Calculated properties

crystal  symmetry  case  functional  result
ordered AlTe0.25Se0.25S0.5  No. 156  Sn-on-Al substitution (site 3 of 4), 1 in 16  DFT-LDA  calculated highest occupied to lowest unoccupied eigenvalue gap 0.000 eV
InAlPBi  No. 6  Se-on-Bi substitution (next to 1 Al and 3 In), 1 in 8  DFT (PBE)  calculated highest occupied to lowest unoccupied eigenvalue gap 0.000 eV
ordered SnS1.5Te0.5  No. 46  -  PBE+D3  calculated highest occupied to lowest unoccupied eigenvalue gap 0.000 eV
arsenic  -  Te at a substitutional site in a sheet, under +2% of biaxial strain in its plane, 1 in 32  HSE06+D3(BJ)  calculated highest occupied to lowest unoccupied eigenvalue gap 0.211 eV; largest atomic spin magnetic moment 0.162 Bohr magnetons
ordered Ge0.1Si0.9  No. 8  neutral Si vacancy (site 7 of 9), 30-atom cell  DFT-LDA  calculated highest occupied to lowest unoccupied eigenvalue gap 0.000 eV
antimony(III) telluride  No. 62  neutral Te vacancy (site 3 of 3), 40-atom cell  r2SCAN+rVV10  calculated highest occupied to lowest unoccupied eigenvalue gap 0.164 eV
Li2NbBiO6  R3  -  HSE06@PBE  calculated highest occupied to lowest unoccupied eigenvalue gap 2.786 eV
ordered Ge0.75Si0.25  No. 160  neutral Ge self-interstitial, 28-atom cell  HSE06 hybrid DFT  calculated highest occupied to lowest unoccupied eigenvalue gap 0.221 eV
beta-MoSi2  P6222  V substituting for Mo, 11.1% V  revPBE  calculated highest occupied to lowest unoccupied eigenvalue gap 0.000 eV
ordered Si0.5Ge0.5  No. 160  P-on-Si substitution (next to 1 Ge and 3 Si), under +0.5% of biaxial strain in the (0001) plane ({111} on the underlying cubic axes), 12.5% P  revPBE  calculated highest occupied to lowest unoccupied eigenvalue gap 0.000 eV
Li4Mg2SiSn  Cmm2  neutral Mg-on-Li antisite (site 1 of 5), 32-atom cell  LAK  calculated highest occupied to lowest unoccupied eigenvalue gap 0.000 eV
WMoSeTe3  P3m1  neutral Cu interstitial, 24-atom cell  rVV10  calculated highest occupied to lowest unoccupied eigenvalue gap 0.000 eV
ordered Sc0.8Al0.2N  No. 166  -  DFT (PBE)  calculated highest occupied to lowest unoccupied eigenvalue gap 0.144 eV
ordered In0.5Al0.5P0.5Sb0.5  No. 25  Si-on-P substitution, 1 in 8  DFT (PBEsol)  calculated highest occupied to lowest unoccupied eigenvalue gap 0.000 eV
TeSe  No. 3  Sb-on-Te substitution (next to 2 Se), 8.33% Sb  r2SCAN+D3(BJ)  calculated highest occupied to lowest unoccupied eigenvalue gap 0.000 eV
ordered Sn0.2Si0.8C  No. 156  neutral C vacancy (site 2 of 5), 40-atom cell  DFT-LDA  calculated highest occupied to lowest unoccupied eigenvalue gap 0.000 eV
molybdenite (molybdenum disulphide)  No. 194  Bi-on-S substitution, under +3.6% of biaxial strain in the (0001) plane, 1 in 16  HSE06 hybrid DFT  calculated highest occupied to lowest unoccupied eigenvalue gap 0.000 eV
ordered In0.25Ga0.75Te0.5S0.5  No. 156  -  PBE+D3(BJ)  calculated highest occupied to lowest unoccupied eigenvalue gap 0.098 eV
Zr2Sn2S5Se3  Cm  neutral Se-on-Sn antisite (next to 4 S and 2 Se), 24-atom cell  DFT (PBEsol)  calculated highest occupied to lowest unoccupied eigenvalue gap 0.029 eV
In2AlAsSb2  No. 156  neutral H interstitial defect, under +2% of biaxial strain in the (0001) plane (on the ordered crystal's own axes), 24-atom cell  WC  calculated highest occupied to lowest unoccupied eigenvalue gap 0.000 eV
ordered In0.25Ga0.75N  No. 38  Pb-on-Ga substitution (site 1 of 2), under -0.5% of biaxial strain in the (010) plane ({110} on the underlying cubic axes), 8.33% Pb  SCAN  calculated highest occupied to lowest unoccupied eigenvalue gap 0.000 eV
ordered W0.5Mo0.5Se1.5Te0.5  No. 156  neutral Se-on-W antisite defect (next to 6 Se), 36-atom cell  PBE+D3(BJ)  calculated highest occupied to lowest unoccupied eigenvalue gap 0.000 eV
InGaO2  -  Cd substituting for In in a sheet, 11.1% Cd  HSE06 hybrid DFT  calculated highest occupied to lowest unoccupied eigenvalue gap 0.000 eV
ScGe2SbSe5  No. 156  Cl-on-Se substitution (next to 3 Sc), 20% Cl  r2SCAN meta-GGA  calculated highest occupied to lowest unoccupied eigenvalue gap 0.000 eV
CaMgSi  Pnma  neutral Mg vacancy, 24-atom cell  r2SCAN meta-GGA  calculated highest occupied to lowest unoccupied eigenvalue gap 0.000 eV
ordered MoS0.75Se0.75Te0.5  No. 6  neutral Se vacancy (site 2 of 3), 24-atom cell  vdW-DF  calculated highest occupied to lowest unoccupied eigenvalue gap 0.025 eV
YGa4AlN6  No. 8  neutral Ga vacancy (site 2 of 2), 36-atom cell  PBE0@PBE  calculated highest occupied to lowest unoccupied eigenvalue gap 1.887 eV; total spin moment per cell 3 Bohr magnetons; largest atomic spin magnetic moment 0.254 Bohr magnetons
ordered Sn0.5Ge0.5S0.5Se0.5  No. 160  -  DFT (PBEsol)  calculated highest occupied to lowest unoccupied eigenvalue gap 0.154 eV
MgCd2SeTe2  P3m1  As substituting for Te (next to 4 Cd), 1 in 8  DFT-LDA  calculated highest occupied to lowest unoccupied eigenvalue gap 0.000 eV
BiSb3Se3Te3  No. 8  neutral Se vacancy (site 3 of 3), 30-atom cell  DFT-LDA  calculated highest occupied to lowest unoccupied eigenvalue gap 0.135 eV
In6N2As3Sb  No. 156  -  DFT (PBE)  calculated highest occupied to lowest unoccupied eigenvalue gap 0.000 eV
ordered In0.5Ga0.5P0.75As0.25  No. 160  neutral In-on-As antisite defect, 32-atom cell  HSE06 hybrid DFT  calculated highest occupied to lowest unoccupied eigenvalue gap 0.000 eV